revM11 gives Ba3CdO4 (Cmmm) a theoretical Eg of 8.11 eV.

PBEsol gives Ni₂AgCu₅ (C2/m, monoclinic) (remark: doubtful: the average over energy may be far from the value at the Fermi level itself, and can even change the other way) a density of states within about 0.2 eV of the Fermi energy of 0.553 states/eV per atom.

r2SCAN+SOC gives Sr₂RuCuZn₆ (C2/m, monoclinic) (remark: doubtful: it includes the strain energy of another functional's geometry) a formation energy from the elements of -0.18 eV/atom.

MACE-MPA-0+D3(BJ) (machine-learned potential) gives CsMg₄SbP₂ (P4/mmm, tetragonal) a Voigt–Reuss–Hill shear modulus of 19.96 GPa, an E_VRH of 48.64 GPa, an elastic constant C11 of 69.00 GPa, an elastic constant C12 of 11.22 GPa, an elastic constant C13 of 13.16 GPa and an elastic constant C33 of 48.84 GPa.